Calculated properties

polar orthorhombic (Pca21) Hf₀.₅Zr₀.₅O₂ with Ba on 3.12% of the cation sites and compensating vacancies on 1.56% of the O sites ((111) film at +1% biaxial strain, one quasi-random Zr16Hf15BaO63 cell, single domain, axis 1 the long one and 3 along the polarization as counted from fluorite) was studied in DFT (r2SCAN) (remark: not checked against measurements), where its C44 equals 84 GPa, its C55 equals 73 GPa and its C66 equals 107 GPa.
NiAs-type PtBi (P6₃/mmc, hexagonal) ((10-11) top surface, current in that plane and perpendicular to [-12-10], single crystal with fully diffuse surfaces) was studied in r2SCAN + a Boltzmann size-effect model (remark: not checked against measurements; its bulk resistivity comes from a calculation that missed its lab check), where its line resistivity at 295 K (5 nm CD, aspect ratio 1) equals 38.2 uOhm cm, its line resistivity at 295 K (10 nm CD, aspect ratio 1) equals 25.1 uOhm cm and its line resistivity at 295 K (20 nm CD, aspect ratio 1) equals 18.7 uOhm cm.
the reaction Cu(hfac)2(g) + 2 Al(C2H5)3(g) → CuAl2(s) + 3/2 CF3CHCHC(CF3)O(g) + 6 C2H4(g) + HCHO(g) + 3/2 CO(g) + 3 HF(g) (hfac: hexafluoroacetylacetonate) was studied in ωB97M-V with measured sublimation enthalpies and rev-vdW-DF2's formation energy of the solid (remark: this method missed its lab check), where its reaction enthalpy at 298 K equals 4.41 eV.
Within r2SCAN+rVV10, a perovskite (SrHfO₃)_8 cell with Mg occupying 1 and Ta occupying 2 of the Hf positions (lowest arrangement found, stress-free, space group P-1, pseudocubic axes a ≤ b ≤ c) (remark: this method missed its lab check) is found to have a soft-mode frequency along the a axis of 187 cm-1, a soft-mode frequency along the b axis of 143 cm-1, a soft-mode frequency ωs in the c direction of 141 cm-1, an a-axis soft-mode contribution normalized to the a-axis ionic dielectric constant of 0.09, a fractional soft-mode contribution to ε_ion along b of 0.18 and a fraction of the c-axis ionic permittivity due to the soft mode of 0.15.
the gas-phase reaction CH3CH2SH + Si(OCH3)(OSiH3)3 → Si(OH)(OSiH3)3 + CH3CH2SCH3 (second reactant: a molecular model of a methoxy group; surface modeled: silica) was studied in transition-state theory with Eckart tunneling on ωB97M-V//ωB97X-D3(BJ) (remark: not checked against measurements), where its log₁₀[k∞(100 °C)/(cm³ molec⁻¹ s⁻¹)] equals -56.2, its log₁₀[k∞(200 °C)/(cm³ molec⁻¹ s⁻¹)] equals -47.7, its log₁₀[k∞(300 °C)/(cm³ molec⁻¹ s⁻¹)] equals -42.2 and its log₁₀[k∞(400 °C)/(cm³ molec⁻¹ s⁻¹)] equals -38.2.
Within vdW-DF2, W(NtBu)2(NMe2)2 adsorbed on bare Ir(111) (coverage 0.63 per nm², intact) is found to have a shortest W_ads–Ir_surf bond distance of 2.72 Å.
the reaction Mo(CH3)Cp2Cl* + H* → MoCp2Cl* + CH4* on Mo(110) was studied in r2SCAN+rVV10//rev-vdW-DF2 (remark: the same calculation in rev-vdW-DF2 missed its lab check; the barrier may be far too high, as the path may not begin at the reactant's lowest pose), where its E_act vs. separately adsorbed reactants equals 2.38 eV.
orthorhombic Pca2_1 Hf₀.₅Zr₀.₅O₂ with La and Ce on 6.25% and 3.12% of the cation sites and compensating V_O on 1.56% of the O sites (stress-free, one quasi-random Zr15Hf14La2CeO63 cell, single domain, axis 1 the long one and 3 along the polarization as counted from fluorite) was studied in DFT (r2SCAN) (remark: not checked against measurements), where its d33 equals -2.1 pm/V, its d31 equals -3.1 pm/V, its d32 equals -2.4 pm/V, its d15 equals -3.9 pm/V, its d24 equals 7.8 pm/V and its d33,f (clamped film, along c) equals -3.85 pm/V.
The reaction Sr* + F* + Sn(acac)2(g) → Sr(acac)* + SnF(acac)(g) at a top Sr atom (originally bonded to 7 F) on SrF₂ (111) surface (1.29 nm² cell) was studied in ωB97M-V//r2SCAN+rVV10 (remark: not checked against measurements), where its ligand uptake energy (negative = exothermic) equals 0.18 eV.
A W substitutional on Si in GeSi₃ (P4̄m2, tetragonal) (an ordered alloy, on the 1c site with 4 Si neighbours at a mean 2.36 Å, in the growth that favours it most, with chemical potentials relative to the elements of -0.93 eV for W and 0 eV for Si) was studied in r2SCAN with HSE06 band edges (remark: the defect may not keep this charge in a larger cell; not checked against measurements), where its defect formation energy ΔHD,q (q = -2, EF = EV) equals 6.48 eV.
An H atom (neighbours Zn at 1.78 Å (which has 4 O), Ga at 2.19 Å (5 O); nearest O at 2.11 and 2.59 Å) with the most spin in its sphere at interstitial H (charge 0; as H on metal; nearest metals Zn at 1.8 Å, Ga at 2.2 Å, In at 3.2 Å, In at 3.3 Å and Ga at 3.3 Å) in amorphous In-Ga-Zn-O (In:Ga:Zn = 1:2:1) was studied in LAK on r2SCAN geometries (remark: a learned potential made the glass; the structure isn't a minimum in HSE06; this form is never the stable one in HSE06), where its Ns↑ − Ns↓ in the atom's PAW sphere equals 0.255 electrons.
An O atom (bonded to 2 In and 2 Zn; to 1 In and 2 Zn without the defect; 2.78 Å from the defect) at an O vacancy holding one H (charge -1; as H on metal; the missing O was bonded to 3 In; nearest metals In at 2.0 Å, In at 2.6 Å, In at 2.9 Å, Zn at 3.1 Å and In at 3.6 Å) in amorphous InGaZnO4 of low density (4.75 g/cm³) was studied in HSE06 on r2SCAN geometries (remark: such values missed their lab check; a learned potential made the glass; metals trap two of the electrons, and in HSE06 such forms are almost never as stable as charge +1; the sign means little, as η is near 1), where its C_Q(¹⁷O) equals 1.74 MHz.
Within ωB97M-V/SMD//B3LYP-D4 with 12 explicit outer waters, BiCl₂(H₂O)₆+ + Cl- = BiCl₃(H₂O)₃ + 3 H₂O (aqueous) (remark: this method missed its lab check; the method's mean absolute error on like measurements is 1.8 log units) is found to have a log10 K_assoc at T = 25 °C of 0.3 and a standard free energy of reaction (ΔG°_r, 25 °C) of -1.6 kJ/mol.
Within HSE06-D3(BJ)//r2SCAN+rVV10, the reaction [C5H7O2]* + Hf(NO3)4 → NO3* + [C5H7O2]Hf(NO3)3 at a full inhibitor layer of acetylacetone (enol) (bound by Hacac + NH2* → C5H7O2* + NH3; 3.4 per nm²), less one molecule per cell, on amorphous Si₃N₄, surface groups: 4.3 NH₂/nm² + 4.3 NH/nm² (1.16 nm² cell) (remark: not checked against measurements; its edge-sharing tetrahedra may be unusually reactive; one patch of a glass that a learned potential made; the slab has a lower form) is found to have an E(adsorbed products) − E(separated reactants) of -1.30 eV.
Within ωB97M-V/SMD//B3LYP-D4 with 12 explicit outer waters, the formation of [Fe(C₂O₄)(H₂O)₄]⁺ from [Fe(H₂O)₆]³⁺ and C₂O₄²⁻ in aqueous solution with release of 2 H₂O (ligand, in any protonation state: oxalate) (remark: this method missed its lab check; the method's mean absolute error on like measurements is 1.8 log units) is found to have a log10 K_assoc at T = 25 °C of 10.0 and a standard free energy of reaction (ΔG°_r, 25 °C) of -57.2 kJ/mol.
the gas-phase dissociation BMe(NH2)2 → B(NH2)2 + CH3 was studied in PBE0-D3(BJ)//ωB97X-D3(BJ) (remark: not checked against measurements), where its bond strength (BDE, 0 K) equals 4.33 eV.
Within DFT (r2SCAN), Mo-doped Rh Σ5 (310)[001] symmetric tilt grain boundary (fcc) (one solute atom per 0.91 nm²) (remark: only its sign was checked against measurements) is found to have a free-surface minus interface segregation energy per solute atom (Rice-Wang, negative = embrittling), with the most stable site on either fracture surface of -0.11 eV and a change in ideal work of separation per area, solute in its most stable free-surface site on either side of -0.02 J m-2.
Within one-shot HSE06 on r2SCAN+rVV10 orbitals and geometries, a free-standing (101) slab of polar orthorhombic (Pca21) Hf₀.₅Zr₀.₅O₂ with 5 cation layers (polar axis c, Hf and Zr in alternate planes, bare) (remark: not checked against measurements) is found to have a bulk energy difference ΔE, parent phase minus monoclinic (P21/c) phase of 66.1 meV per cation.
Within ωB97M-V//r2SCAN+rVV10, the etch step CHF3(g) → CF2 (near the surface, with no covalent bond to it) + F (on 1 Ti) + H (on 1 O) (CHF3 breaking its C-F bond) on bare TiO₂ anatase (001) (1.28 nm² cell) (remark: not checked against measurements) is found to have an adsorption energy E_ads prior to reaction, with negative values for exothermic adsorption of -0.62 eV and an energy change from the separated reactants to the product of -0.22 eV.
Within ωB97M(2)//PBE0-D3(BJ), the gas-phase reaction Sn(NEt2)4 + HF → SnF(NEt2)3 + HNEt2 (remark: not checked against measurements) is found to have a molar enthalpy of reaction, Δ_rH_m, at 298 K of -75.9 kJ/mol.
Within CCSD(T)//ωB97X-D3(BJ), the gas-phase ion-pair formation e⁻ + SiF(OSiH3) → Si(OSiH3)⁺ + F⁻ + e⁻ (remark: not checked against measurements) is found to have a thermodynamic energy threshold E_thr at 0 K of 9.44 eV.
A Pt atom (bonded to 12 Pt at 2.74 to 2.83 Å; 4.6 Å into the electrode from the electrode's outer plane) in a stack of amorphous HfO2 between Pt(111) electrodes was studied in PBEsol ΔSCF on r2SCAN geometries (remark: atoms' shifts narrowly missed their lab check; one small model of the interface; the stack has a lower, rebuilt form), where its shift in Pt 4f binding energy from its average over the electrode's interior platinum atoms equals 0.00 eV, its initial-state component of the platinum 4f chemical shift from the mean peak position inside the electrode equals 0.00 eV and its total minus initial-state Pt 4f core-level shift, both referenced to the mean line inside the electrode equals 0.00 eV.
A Ga substitutional on Al paired with a vacancy on the N sublattice in w-AlN (charge -1) was studied in DFT (r2SCAN) (remark: such values missed their lab check), where its N 1s ΔBE (initial state, defective minus perfect crystal, 2-atom average at 2.5 Å from the defect center) equals -0.51 eV, its initial-state ΔBE(N 1s) vs. defect-free crystal (single atom at r = 2.6 Å from defect center) equals -0.94 eV, its initial-state ΔBE(N 1s) vs. defect-free crystal (single atom at r = 3.1 Å from defect center) equals -0.37 eV, its N 1s ΔBE (initial state, defective minus perfect crystal, 2-atom average at 3.2 Å from the defect center) equals -0.23 eV, its initial-state ΔBE(N 1s) vs. defect-free crystal (single atom at r = 3.7 Å from defect center) equals -0.35 eV and its N 1s ΔBE (initial state, defective minus perfect crystal, 2-atom average at 4.0 Å from the defect center) equals -0.66 eV.
interstitial oxygen in amorphous indium zinc oxide (In:Zn = 1:3) (at a site where it rests at charge 0 as a peroxide ion, with O bonded to Zn at 2.07 Å, In at 2.28 Å, In at 2.41 Å, and O bonded to Zn at 2.05 Å, Zn at 2.10 Å, In at 2.22 Å, Fermi level at the conduction band minimum, against ½O2) was studied in hybrid DFT (HSE06) (remark: a learned potential made the glass; not checked against measurements, and a related check on crystals missed; one site in one model), where its E^f (q = -2) equals -0.55 eV.
Al(N(CH₃)₂)(CH₃O)* decomposition to Al(N(CH₃)₂)* and CH₃O* on aluminum-terminated Al₃Ta(110) was studied in rev-vdW-DF2 (remark: this method puts whole depositions too far uphill), where its energy of reaction with all species adsorbed separately equals 0.52 eV.
A C atom (in C12H34HfN4; bonded to 3 H and C; one of 4 alike) of reacted Hf(NEtMe)4 (turned into C12H34HfN4 (with H2 from the slab, on O)) on α-cristobalite SiO2(101) with 4.9 single silanols per nm² (coverage 0.61 per nm²) was studied in HSE06 ΔSCF on r2SCAN+rVV10 geometries (remark: not checked against measurements; other products may be lower), where its C 1s XPS chemical shift with respect to C bonded to 3 H and one C in gaseous tetrakis(ethylmethylamido)hafnium equals 1.01 eV.
A Zn substitutional on B in c-BP (with the pure elements as reservoirs) was studied in rev-vdW-DF2 with HSE06 band edges (remark: not checked against measurements), where its defect formation energy E^f for a mid-gap Fermi level equals 2.78 eV and its stable charge state q at midgap EF equals -1 e.
the bond scission of adsorbed CH₃CH₂C(O)CHCCHCHCH that gives CH₃CHC(O)CHCCHCHCH* and H* on ruthenium (0001) was studied in optB88-vdW//rev-vdW-DF2 (remark: the same calculation in rev-vdW-DF2 missed its lab check), where its ETS − EIS, with the adsorbed reactant as initial state equals 0.27 eV.
TiO₂:La (rutile, 2 La_Ti + 1 V_O in 8 f.u.) (lowest arrangement found, (101) film clamped to the lattice of MoO2, space group P1, the ideal rutile cell's axes, single domain at 0 K and fixed strain) was studied in DFT-LDA (remark: the same calculation in r2SCAN+rVV10 missed its lab check; the rutile cell is probably only metastable; the rutile cell is partly reconstructed; for one orientation of the dopants; undoped rutile TiO2 comes out much too soft), where its mean zero-frequency dielectric permittivity ε(0) equals 21.9, its static dielectric constant εs normal to the film plane equals 27.3, its static dielectric tensor component εaa equals 20.7, its static εr along b equals 20.0 and its static k value in the c direction equals 24.9.
Within DFT (r2SCAN), an O atom (bonded to 1 In and 2 Ga; 3.72 Å from the defect) at interstitial H (charge +1; as a hydroxyl; nearest metals Zn at 2.5 Å, In at 2.6 Å, Ga at 2.7 Å, In at 2.8 Å and Zn at 2.9 Å) in amorphous In-Ga-Zn-O (In:Ga:Zn = 1:1:4) (remark: such values missed their lab check; a learned potential made the glass) is found to have a C_Q(¹⁷O) of 4.43 MHz and an asymmetry ηQ of the quadrupole coupling tensor of 0.42.
Within harmonic transition-state theory on optB88-vdW//rev-vdW-DF2, the dissociation of adsorbed C₂H₂ into adsorbed CHC and H on the Al/Ir-terminated IrAl(110) surface (remark: the same calculation in rev-vdW-DF2 missed its lab check on barriers) is found to have a log10(kf/s⁻¹) at 200 °C of -3.1, a log10(kf/s⁻¹) at 300 °C of -0.1, a log10(kf/s⁻¹) at 400 °C of 2.0, a 300 °C reverse rate constant per site at unit coverages, log10(k/s⁻¹) of 2.8 and a reactive sticking coefficient at 300 °C (log10) of 0.0.
Within B2GP-PLYP-D3(BJ)//ωB97X-D3(BJ), the gas-phase dissociative ionization e⁻ + BMe2(OtBu) → BMe2⁺ + OtBu + 2 e⁻ (remark: not checked against measurements) is found to have a thermodynamic energy threshold E_thr at 0 K of 11.77 eV.